| Formula | Space group | System | Method | Remark | Result |
|---|---|---|---|---|---|
| amorphous In-Zn oxide (In:Zn = 1:5) | - | In atom (with a share of the trapped electrons; neighbours O at 2.08, 2.16 and 2.24 Å; nearest metal Zn at 2.68 Å; 1.25 Å from the defect) at an O vacancy (charge 0; the missing O was bonded to 2 In and 2 Zn; nearest metals In at 1.2 Å, Zn at 2.0 Å, In at 2.5 Å, Zn at 2.7 Å and Zn at 3.6 Å) | LAK ΔSCF on r2SCAN geometries | not checked against measurements; a learned potential made the glass | XPS chemical shift ΔEb of the In 3d level relative to its mean in the defect-free film -0.31 eV |
| 4H-SiC(0001) slab with one OH adsorbed on every first-layer Si atom | - | band of the O-H stretch of hydrogen-bonded OH bonded to Si (the highest in wavenumber of 3 such; one mode per cell) at the reacting site after the step O-H* + Hf(NMe2)4 → O-Hf(NMe2)3* + HNMe2, 1.0 nm² cell | rev-vdW-DF2 | an idealized termination; the product may have lower forms | average interatomic distance in the bonds that stretch 0.984 Å |
| zircon-type hafnium orthosilicate | - | phosphorus–phosphorus complex (P_Si–P_Si), in its lowest form at each charge | hybrid DFT (HSE06) | the pair may not be bound; not checked against measurements | (+2/0) charge transition level above the VBM at -1.5% hydrostatic volume change 5.532 eV; (+2/0) charge transition level above the VBM at +1.5% hydrostatic volume change 5.414 eV; (+2/0) charge transition level above the VBM at -2% biaxial strain in the (001) plane 5.475 eV; (+2/0) charge transition level above the VBM at +2% biaxial strain in the (001) plane 5.462 eV; (+2/0) charge transition level above the VBM at -1% strain under uniaxial stress along [100], most favorable defect orientation 5.473 eV; (+2/0) charge transition level above the VBM at +1% strain under uniaxial stress along [100], most favorable defect orientation 5.475 eV |
| diffusion of the Si self-interstitial along the coincidence interface of tetragonal MoSi2(110) with Ti(0001) | - | matched at 4:9 surface cells, rotated by 0.1°, Ti strained by 2.8% and 2.5% | DFT (PBEsol) | the same calculation in r2SCAN missed its lab check; an idealized interface; metastable, as the host can rebuild around the defect; the defect probably lies lower away from the interface | segregation energy referenced to the identical defect in bulk MoSi2 (negative values favor segregation) -4.67 eV |
| Ta(110) at a terrace loading of 4.9 Cl/nm² | - | etch step *TaCl2 + *Cl → TaCl3(g) (the Ta is an adatom, and takes Cl from the terrace), 1.23 nm² cell | rev-vdW-DF2//r2SCAN+rVV10 | not checked against measurements; a higher saddle may lie on the way | activation energy 0.45 eV; effective activation energy Ea,eff (largest uphill climb from any state to a later one, desorption included) 4.85 eV |
| otherwise adsorbate-free GaAs(110) slab with an applied in-plane strain of −3.0% | - | reaction CH3* + H* → CH4(g) (recombinative desorption) at two bonded surface atoms (Ga-CH3 and As-H), 1.27 nm² cell | transition-state theory on RPBE//r2SCAN+rVV10 | r2SCAN+rVV10 missed its lab check on barriers; a higher saddle may lie on the way | log10 of the rate constant in s⁻¹ at 400 °C 2.6; log10 of the rate constant in s⁻¹ at 550 °C 4.4; log10 of the rate constant in s⁻¹ at 700 °C 5.8 |
| glassy MgSiO3 | - | one triplet O2 molecule | rev-vdW-DF2 on r2SCAN+rVV10 geometries | not checked against measurements; a learned potential made the glass; the search can miss sites where the gas takes an electron or reacts; in some cells a lower path may be missing, or counted from a lower form of the glass, or the gas is partly an ion, which semilocal DFT favours | median of ETS − E_gas for permeation over 5 cells (TS: highest point of the easiest path through the glass, gas: free-gas reference state) 2.76 eV; median Ea for diffusion (highest transition state on the easiest route through the glass vs. the most stable site, n = 5 cells) 2.44 eV |
| monoclinic Al7BN8 | Cm | sodium on the aluminum site, an ordered alloy, on the 4b site with 4 N neighbours at a mean 1.90 Å | DD-RSH-CAM | - | (-/+) thermodynamic transition level above the valence band edge 2.27 eV; (-/+) thermodynamic transition level below the conduction band edge 3.63 eV |
| aluminum nitride (AlN) | - | germanium–scandium complex (Ge_Al–Sc_Al), charge +1 | DFT (r2SCAN) | - | Bader charge of one N atom 1.2 Å from the defect center -2.02 e; Bader charge of one N atom 2.4 Å from the defect center -2.14 e; Bader charge of one N atom 2.5 Å from the defect center -2.15 e; average Bader charge of 2 N atoms 2.6 Å from the defect center -2.26 e; Bader charge of one Al atom 2.7 Å from the defect center 2.41 e; Bader charge of one N atom 3.3 Å from the defect center -2.14 e |
| ScAl | Pm-3m | Ar trapped at a vacancy of Sc, Ar next to 8 Al and 6 Sc | DFT (r2SCAN) | - | Ar LVM energy (lowest of 3 modes, fixed host) 18 meV; intermediate ħω of the three localized Ar modes in a rigid host lattice 19 meV; highest of the three localised-mode energies of argon (frozen host) 20 meV |
| polar Pca2₁ phase of HfO2 with 3.12 cat.% Mg and 3.12 cat.% Mo | - | stress-free, one quasi-random Hf30MgMoO64 cell | DFT (LDA) | not checked against measurements | tr(ε∞)/3 5.31 |
| cubic diamond (carbon) | - | aluminum–vacancy complex (Al_C–V_C), charge -2, spin 1/2, about C2h symmetry, nucleus: C with 4 C at 1.53 to 1.55 Å, 2.45 Å from the atom with the most spin, mean of 4 alike | PBEsol on HSE06 geometries | not a gapped ground state in this method | A_iso(¹³C) 6.09 MHz; ¹³C anisotropic hyperfine parameter b (A∥ = a + 2b) 1.53 MHz; site spin magnetisation (Voronoi-cell integration) 0.010 electrons |
| gaseous Y(NH2)(NEtMe)2⁻ | - | doublet, anion of: amidobis(ethylmethylamido)yttrium | ωB97X-D3(BJ) | - | Hirshfeld atomic charge of Y 0.21 e; Hirshfeld group charge q(NH2) of the amido ligand -0.36 e; least positive Hirshfeld charge on one ethylmethylamido ligand -0.44 e; most positive Hirshfeld charge on one ethylmethylamido ligand -0.41 e; Y Hirshfeld spin population 0.85; net spin population on the amido moiety in the Hirshfeld scheme 0.02 |
| trigonal LN | - | gold interstitial defect | DFT (r2SCAN) | the guest may have taken a host atom's site | r_min(Au–O), charge state q = +5 2.00 Å; r_min(Au–O), charge state q = +3 2.02 Å; r_min(Au–O), charge state q = +1 2.06 Å |
| ScF3 (100) facet at its site of sixfold coordination | - | reaction Sc* + 3 F* + 3 SiI4(g) → Sc vacancy + ScI3(g) + 3 SiFI3(g) at a top Sc atom (originally bonded to 6 F), 1.62 nm² cell | RPBE//r2SCAN+rVV10 | r2SCAN+rVV10 missed its lab check on which materials etch; includes a rearrangement of the surface; the vacancy's form may be peculiar to r2SCAN+rVV10 | ΔE_rxn per atom removed (overall reaction) 3.52 eV |
| glassy InGaZnO4 | - | reaction Ga-O + NH3 → Ga-NH2 + H-O of one molecule with one Ga-O bond, at one 2 Å bond picked for a low transition state, with the attacked Ga bonded to 5 O, and the leaving O to 2 Ga and 2 In at angles of 93°, 100° and 121° to the bond | PBE0-D3(BJ) on r2SCAN+rVV10 geometries | the same calculation in r2SCAN+rVV10 missed its lab check on reaction energies; a learned potential made the glass; other bonds change too; the search is unsure in glasses with a metal; the attacked bond doesn't fully break | reaction energy relative to the gas-phase molecule and the pristine glass (negative = exothermic) 0.16 eV |